crystal, space group, case, observed, theory, remark, surface energy σ [J m-2]
SrRu2As2(100) surface, I4/mmm, 4.2 Å thick layer, -, r2SCAN+SOC, doubtful: it includes the strain energy of another functional's geometry, 1.4
CdS (cadmium(II) sulfide), P6_3mc, "(10-10) facet, 10.9 Å thick layer", -, TPSS, doubtful: it includes the strain energy of another functional's geometry, 0.4
ordered Cd0.5Zn0.5Te(11-20) surface, R3m, 4.4 Å thick layer, -, PBEsol+D3(BJ), doubtful: it includes the strain energy of another functional's geometry, 0.5
AgCuS (copper silver sulfide), Cmcm, "(010) facet, 13.4 Å thick layer", -, r²SCAN, -, 0.4
tetragonal hafnium dioxide(100) surface, -, 5.3 Å thick layer, -, r²SCAN, -, 2.0
VIr3(100) surface, I4/mmm, 9.5 Å thick layer, -, PBEsol, -, 3.5
BiSb, R3m, "(11-20) surface, 13.3 Å film", -, PBEsol+D3, doubtful: it includes the strain energy of another functional's geometry, 0.6
ZnGeN2 (zinc germanium dinitride), R3m, "(11-20) facet, 9.7 Å thick layer", -, PBE, -, 1.1
In2CS, P3m1, "(11-20) surface, 7.6 Å film", -, PBEsol, -, 0.8
RuIrGaAl(110) surface, P4mm, 8.5 Å thick layer, -, PBE, doubtful: it includes the strain energy of another functional's geometry, 1.9
ordered Cd0.2Hg0.8Te(100) surface, I-4m2, 7.1 Å thick layer, -, SevenNet-l3i5 (machine-learned potential), -, 0.1
LiCuClBr(11-20) surface, P3m1, 7.8 Å thick layer, -, r2SCAN+D3(BJ), doubtful: it includes the strain energy of another functional's geometry, 0.2
FeCoNi2(110) surface, Pmmm, 6.0 Å thick layer, -, EAM (force field), -, 1.7
MnP-type iridium monosilicide(100) surface, -, 5.5 Å thick layer, -, PET-MAD-S 1.6 (machine-learned potential), -, 2.7
Ag, Fm-3m, "(110) surface, 5.7 Å film", Ag (Fm-3m): mean surface energy = 1.12 J/m² (at the melting point), SCC-DFTB (tight binding), -, 1.2
Ga2AlP2As(010) surface, Cm, 3.9 Å thick layer, -, PET-MAD-S 1.6 (machine-learned potential), -, 0.7
rock-salt scandium(III) nitride(001) surface, -, 11.3 Å thick layer, -, PBE, -, 1.2
ordered Ga0.5Al0.5Sb(11-20) surface, P3m1, 8.8 Å thick layer, -, PBE, -, 0.4
LiC6(10-10) surface, P6/mmm, 7.5 Å thick layer, -, MS2, doubtful: it includes the strain energy of another functional's geometry, 4.1
CaMgO4(001) surface, P2_1/c, 5.2 Å thick layer, -, PBE, doubtful: it includes the strain energy of another functional's geometry, 0.6
InAs (indium monoarsenide), Pa-3, "(001) facet, 3.8 Å thick layer", "InAs (F-43m): surface energy = 0.43 J/m² (single crystal, (110) face, indentation)", PBE, -, 0.2
B2 NiMn(110) surface, -, 6.2 Å thick layer, -, r²SCAN, doubtful: it includes the strain energy of another functional's geometry, 2.0
LiYAlSi2(100) surface, Imm2, 6.0 Å thick layer, -, PBEsol, doubtful: it includes the strain energy of another functional's geometry, 1.2
ordered NbAs0.5P0.5(010) surface, Imm2, 8.5 Å thick layer, -, SevenNet-l3i5 (machine-learned potential), -, 2.2
Sc3Y2N5, I4/mmm, "(110) surface, 9.4 Å film", -, r2SCAN+D3(BJ)-ATM, doubtful: it includes the strain energy of another functional's geometry, 1.3
HgZn2Te3(11-20) surface, P3m1, 8.8 Å thick layer, -, PET-OMat-S+D3(BJ) (machine-learned potential), -, 0.3
ordered W0.5Mo0.5(010) surface, Cmmm, 4.5 Å thick layer, -, r2SCAN+rVV10, doubtful: it includes the strain energy of another functional's geometry, 3.4
zinc-blende gallium mononitride(110) surface, F-43m, 9.5 Å thick layer, -, PET-OMAD-S+D3(BJ) (machine-learned potential), -, 2.3
Si3C, P3m1, "(11-20) surface, 6.8 Å film", -, PBE+D3(BJ), doubtful: it includes the strain energy of another functional's geometry, 1.0
ordered Mg0.4Zn0.6S(11-20) surface, R3m, 7.7 Å thick layer, -, PBEsol, -, 0.5
β-Ge3N4, P63/m, "(0001) surface, 4.6 Å film", -, PBEsol, -, 2.2
Sc2AlN3(10-10) surface, P-3m1, 10.7 Å thick layer, -, PBE, doubtful: it includes the strain energy of another functional's geometry, 3.0